DFT results

When the neutral Y vacancy (V_Y) in YB2C2 in P4/mbm (40-atom cell, from the pure elements) is calculated with GGA-PBEsol, the formation energy E_f is 3.76 eV.
When the neutral Ni vacancy (V_Ni) (next to 5 Si and 3 Ti) in Ti2CoNi2Si4 in P3m1 (36-atom cell, from the pure elements) is calculated with DFT-LDA (remark: doubtful: it includes the strain energy of another functional's geometry), the formation energy E_f is 2.50 eV.
When neutral Te on the Zn site (Te_Zn) (site 6 of 7) in CdZn7SeTe7 in P1 (32-atom cell, from the pure elements) is calculated with DFT-LDA (remark: doubtful: it includes the strain energy of another functional's geometry), the formation energy E_f is 2.17 eV.
We ran GAM on neutral Co on the Cu site (Co_Cu) (next to 4 Co, 4 Cu and 4 Pt) in Co3Pt2Cu3 in Pmmm (32-atom cell, from the pure elements) (remark: doubtful: it includes the strain energy of another functional's geometry) and found that its formation energy E_f is -0.09 eV.
We ran r²SCAN on the neutral Au vacancy (V_Au) (4-fold site) in YAu2GaAl in P4/nmm (30-atom cell, from the pure elements) and found that its formation energy E_f is 1.18 eV.
We ran PET-OMat-S (machine-learned potential) on the neutral N vacancy (V_N) in Sc2NS in P6_3/mmc (32-atom cell, from the pure elements) and found that its formation energy E_f is 4.49 eV.
We ran r²SCAN on a neutral Ga vacancy in CsGaBr4 in Pnma (24-atom cell, from the pure elements) (remark: doubtful: it includes the strain energy of another functional's geometry) and found that its formation energy E_f is 5.35 eV.
When a neutral Zr-on-Rh antisite in ZrRhCuSi2 in I-4m2 (25-atom cell, from the pure elements) is calculated with r²SCAN, the formation energy E_f is 2.43 eV.
We ran r2SCAN+D3(BJ)-ATM on neutral Mo on the Nb site (Mo_Nb) in Ti2NbMo5 in I4/mmm (32-atom cell, from the pure elements) and found that its formation energy E_f is -0.09 eV.
When the neutral N self-interstitial (N_i) in Hf2N in Pnnm (24-atom cell, N-rich) is calculated with PET-OMAD-S (machine-learned potential), the formation energy E_f is -3.48 eV.
When the neutral Pd vacancy (V_Pd) in TaPdCu4 in F-43m (24-atom cell, from the pure elements) is calculated with MACE-MPA-0 (machine-learned potential), the formation energy E_f is 3.21 eV.
When a neutral S-on-In antisite (next to 1 In, 1 S and 2 Te) in In2TeS in Pmn21 (32-atom cell, from the pure elements) is calculated with PET-OMat-S (machine-learned potential) (remark: doubtful: it relaxed to a cell whose proportions differ from the given one's by over 8%), the formation energy E_f is 1.86 eV.